DFT results

La$_{2}$Ag$_{3}$CuAl$_{4}$ [C222, orthorhombic], La-site Ba (Ba$_{La}$), 1 in 6 / DFT-r2SCAN / substitutional energy: 1.10 eV
LiVF$_{6}$ [C2/m, monoclinic], neutral Li vacancy (Vac$_{Li}$), 32-atom cell / DFT-PBEsol (remark: doubtful) / total magnetization of the cell: 1 Bohr magnetons
BaIn$_{2}$Te$_{4}$ [I422, tetragonal], (100) slab, 8.5 Å film / DFT-HSE06 / computed bandgap energy: 2.29 eV
MgPd$_{4}$Zn$_{2}$Ga [P4/mmm, tetragonal], neutral Ga vacancy (V$_{Ga}$), 32-atom cell, from the pure elements / MACE-MPA-0 (machine-learned potential) / defect formation energy: 1.63 eV
Al5PAsSb3 [R3m], (11-20) surface, 6.3 Å film / mTASK / computed bandgap energy: 0.73 eV
MoSi2 [Pnma], (001) surface, 8.4 Å film / DFT (LDA) (remark: doubtful: it includes the strain energy of another functional's geometry) / γ$_{surf}$: 3.02 J m⁻²
TaWN [P3m1, trigonal], neutral Ta vacancy (V$_{Ta}$), 27-atom cell / DFT-r2SCAN / avg. 1NN radial relaxation around the defect (+ outward, − inward): -0.104 Å / maximum host-atom displacement: 0.141 Å
Mg$_{5}$AgSn$_{4}$ [P4/mmm, tetragonal], (110) slab, 9.4 Å film / WC (remark: doubtful: it includes the strain energy of another functional's geometry) / γ$_{surf}$: 0.64 J m⁻²